* alpha-alumina, Os replacing Al, charge +3, spin 1, about C1 symmetry, nucleus: O with 1 Os at 1.94 Å and 3 Al at 1.94 to 2.15 Å, 1.94 Å from the atom with the most spin: DFT-HSE06 ¹⁷O HFC principal value A_ii (lowest in magnitude) 1.89 MHz, principal component of A(¹⁷O) with the second-largest magnitude 3.02 MHz, principal component of A(¹⁷O) with the largest absolute value -13.6 MHz, core contribution to the ¹⁷O Fermi contact term 3.80 MHz
* ferroelectric orthorhombic hafnium oxide, N replacing O complexed with N replacing O, charge +3, spin 1/2, on the O site with 3 Hf at a mean 2.10 Å and the O site with 4 Hf at a mean 2.18 Å, about C1 symmetry, nucleus: O with 3 Hf at 1.96 to 2.12 Å, 3.06 Å from the atom with the most spin: DFT-HSE06 (remark: the electron may be partly the host's own) ¹⁷O HFC principal value A_ii (lowest in magnitude) 1.57 MHz, principal component of A(¹⁷O) with the second-largest magnitude 2.05 MHz, principal component of A(¹⁷O) with the largest absolute value -9.61 MHz, core contribution to the ¹⁷O Fermi contact term 3.15 MHz